Simulation summary

formula & case & theory & remark & ΔE$_B$(Ga 1s, initial state) with respect to the pristine-film Ga average [eV] & initial-state Ga 1s core-level shift (CLS) from the same atom's binding energy in the pristine structure [eV] \\
\hline
amorphous ternary oxide containing gallium and zinc in a mole ratio of 2 to 1 & Ga atom (bonded to 4 O; 2.82 Å from the defect) at an O vacancy holding two H (charge +2; as one H on metal and a hydroxyl; the missing O was bonded to 3 Ga; nearest metals Ga at 1.6 Å, Ga at 2.0 Å, Ga at 2.7 Å, Ga at 3.4 Å and Ga at 3.4 Å) & r²SCAN & not checked against measurements; a learned potential made the glass; includes a lasting rearrangement of the glass; without the cell's charged background, about 0.2 eV higher per unit of positive charge; with the core hole its sign may differ & 0.33 & 0.06 \\
a-InGaZnO (In:Ga:Zn = 1:3:2) & Ga atom (neighbours O at 1.83, 1.86, 1.87 and 1.89 Å; nearest metal Ga at 3.09 Å; 2.32 Å from the defect) at interstitial H (charge +1; as a hydroxyl; nearest metals Ga at 2.3 Å, Zn at 2.4 Å, Ga at 3.3 Å, Zn at 3.3 Å and Zn at 3.4 Å) & r²SCAN & not checked against measurements; a learned potential made the glass; without the cell's charged background, about 0.2 eV higher per unit of positive charge; with the core hole its sign may differ & 0.62 & 0.53 \\
amorphous InGaZnO4 (cooled at 270 K/ps) & Ga atom (bonded to 5 O; to 4 O without the defect; 3.68 Å from the defect) at interstitial H (charge -1; as H on metal; nearest metals Zn at 1.7 Å, In at 1.8 Å, Zn at 2.9 Å, Ga at 3.2 Å and In at 3.4 Å) & r²SCAN & not checked against measurements; a learned potential made the glass; usually not the lowest form at this charge; includes a lasting rearrangement of the glass; without the cell's charged background, about 0.2 eV higher per unit of positive charge; with the core hole its sign may differ & -0.06 & -0.34 \\
a-InGaZnO (In:Ga:Zn = 1:3:6) & Ga atom (bonded to 4 O; 2.53 Å from the defect) at interstitial H (charge -1; as H on metal; nearest metals Ga at 1.6 Å, Zn at 1.9 Å, Ga at 2.5 Å, Zn at 3.2 Å and Zn at 3.5 Å) & r²SCAN & not checked against measurements; a learned potential made the glass; usually not the lowest form at this charge; without the cell's charged background, about 0.2 eV higher per unit of positive charge; with the core hole its sign may differ & -0.21 & -0.20 \\
a-InGaZnO (In:Ga:Zn = 3:1:2) & Ga atom (bonded to 4 O; 3.88 Å from the defect) at an O vacancy (charge 0; the missing O was bonded to 3 In; nearest metals In at 1.8 Å, In at 1.8 Å, In at 2.1 Å, Ga at 3.6 Å and Zn at 3.7 Å) & r²SCAN & not checked against measurements; a learned potential made the glass; with the core hole its sign may differ & -0.07 & -0.01 \\
amorphous In-Ga-Zn oxide (In:Ga:Zn = 2:1:2) & Ga atom (bonded to 5 O; 3.55 Å from the defect) at an O vacancy holding one H (charge +1; as H on metal; the missing O was bonded to 1 In, 1 Ga and 1 Zn; nearest metals Ga at 1.8 Å, Zn at 1.9 Å, In at 2.2 Å, In at 3.5 Å and Ga at 3.5 Å) & r²SCAN & not checked against measurements; a learned potential made the glass; without the cell's charged background, about 0.2 eV higher per unit of positive charge; with the core hole its sign may differ & 0.20 & -0.01 \\
amorphous Ga$_2$O$_3$ & Ga atom (bonded to 4 O; 2.52 Å from the defect) at interstitial H (charge -1; as a hydroxyl; nearest metals Ga at 2.5 Å, Ga at 2.5 Å, Ga at 2.6 Å, Ga at 2.7 Å and Ga at 2.7 Å) & r²SCAN & not checked against measurements; a learned potential made the glass; metals trap two of the electrons, and in HSE06 such forms are almost never as stable as charge +1; includes a lasting rearrangement of the glass; without the cell's charged background, about 0.2 eV higher per unit of positive charge; with the core hole its sign may differ & 0.29 & 0.28 \\
a-InGaZnO (In:Ga:Zn = 2:3:1) & Ga atom (bonded to 5 O; 3.81 Å from the defect) at interstitial H (charge +1; as a hydroxyl; nearest metals Ga at 2.4 Å, Ga at 2.7 Å, In at 2.7 Å, Zn at 2.8 Å and Ga at 2.9 Å) & r²SCAN & not checked against measurements; a learned potential made the glass; without the cell's charged background, about 0.2 eV higher per unit of positive charge; with the core hole its sign may differ & -0.46 & 0.05 \\